DFT results

formula & symmetry & method & shear modulus [GPa] & modulus of elasticity in tension [GPa] \\
\hline
Hf15PbGe16 & Cm & DFT (r2SCAN) & 55 & 144 \\
Ti8C2N3 & C2/m & DFT-PBEsol & 114 & 286 \\
MgGeF6 & R-3 & DFT (r2SCAN) & 40 & 83 \\
HoInSn & Cmcm & r2SCAN+rVV10 & 39 & 97 \\
PbGaO(BO$_3$) & Pnma & DFT (r2SCAN) & 41 & 104 \\
Nb2WSe2S4 & Cm & r2SCAN+D4 & 30 & 75 \\
monoclinic Cd$_3$TeO$_6$ & - & DFT (r2SCAN) & 52 & 139 \\
YAsTe$_3$ & P2$_1$/m & r2SCAN+rVV10 & 15 & 37 \\
SrPb3S4 & P4/mmm & r2SCAN+rVV10 & 32 & 81 \\
Li3BaAg & P63/mmc & r2SCAN+rVV10 & 10 & 25 \\
Hg12Cd11AuO24 & C2/m & DFT (r2SCAN) & 17 & 46 \\
CaMgF$_4$ & P2$_1$/c & DFT (r2SCAN) & 21 & 58 \\